First-principles data

Crystal, Case, Method, Remark, Result
non-crystalline Ga-Zn oxide of metal composition Ga:Zn = 5:1, "O atom (neighbours Ga at 1.84 Å (which has 4 O), Ga at 1.84 Å (3 O), Zn at 1.89 Å (4 O); 2.61 Å from the defect) at an O vacancy holding one H (charge -1; as H on metal; the missing O was bonded to 3 Ga; nearest metals Ga at 1.8 Å, Ga at 1.8 Å, Ga at 1.9 Å, Zn at 3.6 Å and Ga at 3.6 Å)", r2SCAN, such values missed their lab check; a learned potential made the glass; metals trap two of the electrons, quadrupole coupling C_Q of ¹⁷O 4.38 MHz; field-gradient asymmetry η 0.60
non-crystalline In-Zn oxide of metal composition In:Zn = 5:1, "O atom (bonded to 3 In; 3.48 Å from the defect) at interstitial H (charge +1; as a hydroxyl; nearest metals Zn at 2.4 Å, In at 2.7 Å, In at 2.8 Å, In at 3.0 Å and In at 3.5 Å)", LAK on r2SCAN geometries, such values missed their lab check; a learned potential made the glass, quadrupole coupling C_Q of ¹⁷O 3.11 MHz
amorphous phase of In-Ga-Zn-O with 3:2:1 cation stoichiometry, "O atom (bonded to 2 In and 2 Ga; 3.87 Å from the defect) at interstitial H (charge +1; as a hydroxyl; nearest metals Ga at 2.4 Å, In at 2.5 Å, In at 2.8 Å, In at 2.9 Å and In at 3.0 Å)", r2SCAN, "such values missed their lab check; a learned potential made the glass; the sign means little, as η is near 1", quadrupole coupling C_Q of ¹⁷O 3.35 MHz; field-gradient asymmetry η 0.94
amorphous phase of In-Ga-Zn-O with 1:1:2 cation stoichiometry, "O atom (bonded to 1 In, 1 Ga and 2 Zn at 1.86 to 2.32 Å), quenched sample no. 8, free of defects", r2SCAN with semicore states, such values missed their lab check; a learned potential made the glass, quadrupole coupling C_Q of ¹⁷O 3.81 MHz
amorphous In-Ga oxide (In:Ga = 1:2), "O atom (bonded to 2 In and 1 Ga; 2.93 Å from the defect) at interstitial H (charge -1; as a hydroxyl; nearest metals Ga at 2.4 Å, Ga at 2.5 Å, Ga at 2.8 Å, In at 2.9 Å and In at 3.2 Å)", HSE06 on r2SCAN geometries, "such values missed their lab check; a learned potential made the glass; metals trap two of the electrons, and in HSE06 such forms are almost never as stable as charge +1; includes a lasting rearrangement of the glass", quadrupole coupling C_Q of ¹⁷O 5.56 MHz
non-crystalline Ga-Zn oxide of metal composition Ga:Zn = 1:2, "O atom (bonded to 4 Zn at 1.91 to 2.17 Å), quenched sample no. 3, free of defects", r2SCAN with semicore states, such values missed their lab check; a learned potential made the glass, quadrupole coupling C_Q of ¹⁷O 1.40 MHz
amorphous phase of In-Ga-Zn-O with 3:1:2 cation stoichiometry, "O atom (bonded to 3 In; 2.45 Å from the defect) at an O vacancy holding one H (charge +1; as H on metal; the missing O was bonded to 3 In and 1 Ga; nearest metals Ga at 1.9 Å, In at 2.2 Å, In at 2.3 Å, In at 2.7 Å and Zn at 3.0 Å)", LAK on r2SCAN geometries, such values missed their lab check; a learned potential made the glass, quadrupole coupling C_Q of ¹⁷O 4.26 MHz
non-crystalline In-Zn oxide of metal composition In:Zn = 1:2, "O atom (bonded to 3 In and 1 Zn; 3.93 Å from the defect) at an O vacancy holding two H (charge +2; as one H on metal and a hydroxyl; the missing O was bonded to 1 In and 3 Zn; nearest metals Zn at 1.9 Å, Zn at 2.0 Å, In at 2.2 Å, Zn at 2.2 Å and Zn at 2.8 Å)", HSE06 on r2SCAN geometries, "such values missed their lab check; a learned potential made the glass; the sign means little, as η is near 1", quadrupole coupling C_Q of ¹⁷O 2.76 MHz
non-crystalline In-Zn oxide of metal composition In:Zn = 1:1, "O atom (bonded to 4 Zn; 2.55 Å from the defect) at an O vacancy with one H 2.3 Å away (charge -1; as H on metal; the missing O was bonded to 1 In and 3 Zn; the metals nearest to the vacant site are In at 1.5 Å, Zn at 1.7 Å, Zn at 1.9 Å, Zn at 2.4 Å and Zn at 3.4 Å)", HSE06 on r2SCAN geometries, "such values missed their lab check; a learned potential made the glass; it may ionize in a larger cell; metals trap two of the electrons, and in HSE06 such forms are almost never as stable as charge +1", quadrupole coupling C_Q of ¹⁷O -1.92 MHz
non-crystalline In-Zn oxide of metal composition In:Zn = 1:5, "O atom (bonded to 2 In and 2 Zn; 2.89 Å from the defect) at an O vacancy holding two H (charge +2; as one H on metal and a hydroxyl; the missing O was bonded to 2 In and 2 Zn; nearest metals Zn at 1.8 Å, In at 2.4 Å, In at 2.4 Å, Zn at 2.8 Å and Zn at 3.6 Å)", LAK on r2SCAN geometries, such values missed their lab check; a learned potential made the glass, quadrupole coupling C_Q of ¹⁷O 2.22 MHz
non-crystalline Ga-Zn oxide of metal composition Ga:Zn = 2:1, "O atom (bonded to 2 Ga and 1 Zn; 3.29 Å from the defect) at an O vacancy holding one H (charge +1; as H on metal; the missing O was bonded to 2 Ga and 2 Zn; nearest metals Ga at 2.2 Å, Zn at 2.4 Å, Ga at 2.4 Å, Zn at 2.6 Å and Ga at 3.5 Å)", HSE06 on r2SCAN geometries, such values missed their lab check; a learned potential made the glass, quadrupole coupling C_Q of ¹⁷O 4.46 MHz
Ga₂O₃ (amorphous), "O atom (bonded to 3 Ga; to 4 Ga without the defect; 2.88 Å from the defect) at interstitial H (charge -1; as H on metal; nearest metals Ga at 1.5 Å, Ga at 2.5 Å, Ga at 2.8 Å, Ga at 3.2 Å and Ga at 3.4 Å)", LAK on r2SCAN geometries, such values missed their lab check; a learned potential made the glass; usually not the lowest form at this charge, quadrupole coupling C_Q of ¹⁷O 4.56 MHz
non-crystalline In-Ga oxide of metal composition In:Ga = 3:1, "O atom (bonded to 3 In and 1 Ga; 2.95 Å from the defect) at an O vacancy (charge +2; the missing O was bonded to 2 In and 2 Ga; nearest metals Ga at 2.3 Å, In at 2.3 Å, Ga at 2.4 Å, In at 2.6 Å and Ga at 3.4 Å)", r2SCAN, such values missed their lab check; a learned potential made the glass; includes a lasting rearrangement of the glass, quadrupole coupling C_Q of ¹⁷O 3.27 MHz; field-gradient asymmetry η 0.48
amorphous phase of In-Ga-Zn-O with 5:1:6 cation stoichiometry, "O atom (bonded to 2 In and 2 Zn; 3.93 Å from the defect) at an O vacancy with one H 2.6 Å away (charge -1; as H on metal; the missing O was bonded to 2 In and 2 Zn; the metals nearest to the vacant site are In at 1.6 Å, In at 1.9 Å, Zn at 2.6 Å, Zn at 2.7 Å and Zn at 2.9 Å)", LAK on r2SCAN geometries, "such values missed their lab check; a learned potential made the glass; it may ionize in a larger cell; metals trap two of the electrons, and in HSE06 such forms are almost never as stable as charge +1", quadrupole coupling C_Q of ¹⁷O -2.92 MHz
amorphous In-Ga-Zn oxide (In:Ga:Zn = 1:3:2), "O atom (bonded to 1 In and 2 Zn; 3.91 Å from the defect) at an O vacancy with one H 3.6 Å away (charge -1; as H on metal; the missing O was bonded to 1 Ga and 3 Zn; the metals nearest to the vacant site are Zn at 1.2 Å, Ga at 1.6 Å, Zn at 2.4 Å, Ga at 3.0 Å and Ga at 3.5 Å)", HSE06 on r2SCAN geometries, "such values missed their lab check; a learned potential made the glass; metals trap two of the electrons, and in HSE06 such forms are almost never as stable as charge +1", quadrupole coupling C_Q of ¹⁷O 5.20 MHz
amorphous phase of In-Ga-Zn-O with 2:1:1 cation stoichiometry, "O atom (bonded to 2 In, 1 Ga and 1 Zn; 4.00 Å from the defect) at an O vacancy with one H 2.2 Å away (charge -1; as H on metal; the missing O was bonded to 1 In and 2 Ga; the metals nearest to the vacant site are Ga at 1.0 Å, Ga at 1.8 Å, In at 2.7 Å, In at 3.0 Å and Zn at 3.4 Å)", HSE06 on r2SCAN geometries, "such values missed their lab check; a learned potential made the glass; metals trap two of the electrons, and in HSE06 such forms are almost never as stable as charge +1", quadrupole coupling C_Q of ¹⁷O -1.14 MHz
amorphous In-Ga-Zn oxide (In:Ga:Zn = 2:1:3), "O atom (neighbours Zn at 1.98 Å (which has 4 O), Zn at 1.98 Å (4 O), Zn at 2.09 Å (4 O), In at 2.10 Å (5 O); 2.54 Å from the defect) at an O vacancy (charge +2; the missing O was bonded to 1 In, 1 Ga and 2 Zn; nearest metals Zn at 2.1 Å, Zn at 2.3 Å, In at 2.4 Å, Ga at 2.4 Å and Zn at 3.3 Å)", HSE06 on r2SCAN geometries, such values missed their lab check; a learned potential made the glass, quadrupole coupling C_Q of ¹⁷O 4.22 MHz; field-gradient asymmetry η 0.48
amorphous phase of In-Ga-Zn-O with 1:2:1 cation stoichiometry, "O atom (bonded to 1 In, 1 Ga and 1 Zn at 1.78 to 2.02 Å), quenched sample no. 6, free of defects", LAK on r2SCAN geometries, such values missed their lab check; a learned potential made the glass, quadrupole coupling C_Q of ¹⁷O 5.76 MHz
amorphous phase of In-Ga-Zn-O with 1:4:1 cation stoichiometry, "O atom (bonded to 3 Ga at 1.84 to 1.98 Å), quenched sample no. 8, free of defects", r2SCAN with semicore states, such values missed their lab check; a learned potential made the glass, quadrupole coupling C_Q of ¹⁷O 5.57 MHz
non-crystalline In-Zn oxide of metal composition In:Zn = 2:1, "O atom (bonded to 4 In; 3.98 Å from the defect) at interstitial H (charge -1; as a hydroxyl; nearest metals Zn at 2.4 Å, In at 2.6 Å, In at 2.7 Å, Zn at 2.8 Å and In at 2.9 Å)", HSE06 on r2SCAN geometries, "such values missed their lab check; a learned potential made the glass; it may ionize in a larger cell; metals trap two of the electrons, and in HSE06 such forms are almost never as stable as charge +1; includes a lasting rearrangement of the glass", quadrupole coupling C_Q of ¹⁷O 2.34 MHz
amorphous Ga-Zn oxide (Ga:Zn = 1:1), "O atom (bonded to 2 Ga and 1 Zn; 2.84 Å from the defect) at an O vacancy (charge +2; the missing O was bonded to 1 Ga and 2 Zn; nearest metals Ga at 2.3 Å, Zn at 2.4 Å, Zn at 2.9 Å, Ga at 2.9 Å and Ga at 3.1 Å)", HSE06 on r2SCAN geometries, such values missed their lab check; a learned potential made the glass, quadrupole coupling C_Q of ¹⁷O 4.90 MHz
amorphous phase of In-Ga-Zn-O with 3:1:1 cation stoichiometry, "O atom (bonded to 2 In and 1 Ga; to 3 In and 1 Ga without the defect; 2.47 Å from the defect) at an O vacancy holding two H (charge +2; as one H on metal and a hydroxyl; the missing O was bonded to 4 In; nearest metals In at 2.1 Å, In at 2.5 Å, In at 2.6 Å, In at 3.1 Å and In at 3.7 Å)", HSE06 on r2SCAN geometries, such values missed their lab check; a learned potential made the glass, quadrupole coupling C_Q of ¹⁷O 5.25 MHz
In₂O₃ (amorphous), "O atom (bonded to 3 In; 3.59 Å from the defect) at interstitial H (charge -1; as H on metal; nearest metals In at 1.7 Å, In at 3.1 Å, In at 3.1 Å, In at 3.2 Å and In at 3.5 Å)", r2SCAN, such values missed their lab check; a learned potential made the glass; usually not the lowest form at this charge; includes a lasting rearrangement of the glass, quadrupole coupling C_Q of ¹⁷O 5.70 MHz; field-gradient asymmetry η 0.07
amorphous phase of In-Ga-Zn-O with 4:1:1 cation stoichiometry, "O atom (bonded to 3 In and 1 Zn at 2.07 to 2.48 Å), quenched sample no. 6, free of defects", r2SCAN with semicore states, such values missed their lab check; a learned potential made the glass, quadrupole coupling C_Q of ¹⁷O -3.36 MHz
non-crystalline In-Zn oxide of metal composition In:Zn = 1:3, "O atom (bonded to 1 In and 3 Zn; 3.19 Å from the defect) at an O vacancy (charge +2; the missing O was bonded to 1 In and 3 Zn; nearest metals Zn at 2.3 Å, Zn at 2.3 Å, Zn at 2.5 Å, In at 2.5 Å and Zn at 3.1 Å)", HSE06 on r2SCAN geometries, such values missed their lab check; a learned potential made the glass; includes a lasting rearrangement of the glass, quadrupole coupling C_Q of ¹⁷O -3.75 MHz
InGaZnO₄ (amorphous), "O atom (bonded to 1 In, 1 Ga and 1 Zn; 3.98 Å from the defect) at an O vacancy with one H 4.0 Å away (charge -1; as H on metal; the missing O was bonded to 1 In, 1 Ga and 1 Zn; the metals nearest to the vacant site are Ga at 1.4 Å, In at 1.7 Å, Zn at 2.2 Å, Zn at 3.3 Å and In at 3.5 Å)", r2SCAN, "such values missed their lab check; a learned potential made the glass; metals trap two of the electrons, and in HSE06 such forms are almost never as stable as charge +1", quadrupole coupling C_Q of ¹⁷O 5.76 MHz; field-gradient asymmetry η 0.41
amorphous In-Ga oxide (In:Ga = 2:1), "O atom (bonded to 1 In and 2 Ga; 3.92 Å from the defect) at interstitial H (charge +1; as a hydroxyl; nearest metals In at 2.4 Å, In at 2.4 Å, In at 3.0 Å, Ga at 3.1 Å and Ga at 3.1 Å)", r2SCAN, such values missed their lab check; a learned potential made the glass, quadrupole coupling C_Q of ¹⁷O 4.34 MHz; field-gradient asymmetry η 0.31
non-crystalline In-Ga oxide of metal composition In:Ga = 1:5, "O atom (bonded to 2 In and 1 Ga; 3.05 Å from the defect) at an O vacancy holding one H (charge -1; as H on metal; the missing O was bonded to 1 In and 2 Ga; nearest metals Ga at 1.7 Å, In at 1.8 Å, Ga at 2.2 Å, Ga at 3.2 Å and Ga at 3.3 Å)", r2SCAN, "such values missed their lab check; a learned potential made the glass; metals trap two of the electrons, and in HSE06 such forms are almost never as stable as charge +1", quadrupole coupling C_Q of ¹⁷O 4.78 MHz; field-gradient asymmetry η 0.55
amorphous In-Ga-Zn oxide (In:Ga:Zn = 2:3:1), "O atom (bonded to 1 In and 2 Ga at 1.86 to 2.11 Å), defect-free, quenched sample 3", LAK on r2SCAN geometries, such values missed their lab check; a learned potential made the glass, quadrupole coupling C_Q of ¹⁷O 5.54 MHz
non-crystalline Ga-Zn oxide of metal composition Ga:Zn = 1:5, "O atom (bonded to 1 Ga and 2 Zn; 3.47 Å from the defect) at an O vacancy (charge +2; the missing O was bonded to 4 Zn; nearest metals Zn at 2.1 Å, Zn at 2.6 Å, Zn at 2.7 Å, Zn at 2.8 Å and Zn at 3.4 Å)", LAK on r2SCAN geometries, such values missed their lab check; a learned potential made the glass, quadrupole coupling C_Q of ¹⁷O 4.76 MHz
non-crystalline In-Ga oxide of metal composition In:Ga = 1:1, "O atom (bonded to 3 Ga; 3.07 Å from the defect) at an O vacancy (charge +2; the missing O was bonded to 3 Ga; nearest metals Ga at 2.2 Å, Ga at 2.2 Å, Ga at 2.8 Å, Ga at 2.9 Å and Ga at 3.5 Å)", r2SCAN, such values missed their lab check; a learned potential made the glass, quadrupole coupling C_Q of ¹⁷O 6.27 MHz; field-gradient asymmetry η 0.56